Simulation summary

1. tetragonal Co$_{4}$Si (I4/m, tetragonal), no spin: HSE (remark: doubtful: it includes the strain energy of another functional's geometry) E − E(FM start) 875.2 meV per Co atom
2. orthorhombic K$_{2}$CoTe$_{2}$ (Ibam, orthorhombic), spins alternating (010) planes: BLYP (remark: doubtful: it includes the strain energy of another functional's geometry) E − E(FM start) -10.18 meV per Co atom
3. cubic LaCo$_{2}$ (Fd$\bar{3}$m, cubic), no spin: LDA (remark: doubtful: it includes the strain energy of another functional's geometry) E − E(FM start) 0.01 meV per Co atom
4. cubic TaCo$_{2}$ (Fd$\bar{3}$m, cubic), spins alternating (001) planes: r²SCAN (remark: doubtful: it includes the strain energy of another functional's geometry) E − E(FM start) 96.26 meV per Co atom
5. hexagonal tricobalt nitride, spins alternating (0001) planes: LDA (remark: doubtful: it includes the strain energy of another functional's geometry) E − E(FM start) 37.87 meV per Co atom
6. rhombohedral CoGaB$_{2}$O$_{6}$ (R$\bar{3}$, rhombohedral), no spin: LDA+U (remark: doubtful: it includes the strain energy of another functional's geometry) E − E(FM start) -888.3 meV per Co atom
7. tetragonal ScCoC (P4$_{2}$/mmc, tetragonal), no spin: WC (remark: doubtful: it includes the strain energy of another functional's geometry) E − E(FM start) 3.06 meV per Co atom
8. CsCl-type cobalt monosilicide (Pm$\bar{3}$m, cubic), no spin: LDA (remark: doubtful: it includes the strain energy of another functional's geometry) E − E(FM start) 6.03 meV per Co atom
9. cubic Co$_{2}$AlSi (Fm$\bar{3}$m, cubic), spins alternating (111) planes: WC (remark: doubtful: it includes the strain energy of another functional's geometry) E − E(FM start) 36.74 meV per Co atom
10. tetragonal PbCoS$_{2}$ (P4/nmm, tetragonal), no spin: AM05 (remark: doubtful: it includes the strain energy of another functional's geometry) E − E(FM start) -0.19 meV per Co atom
11. Hf2CoIn (P4/mmm), spins alternating (001) planes: r²SCAN (remark: doubtful: it includes the strain energy of another functional's geometry) E − E(FM start) -0.61 meV per Co atom
12. CoZr4N5 (I4/m), no spin: OFR2 (remark: doubtful: it includes the strain energy of another functional's geometry) E − E(FM start) 894.8 meV per Co atom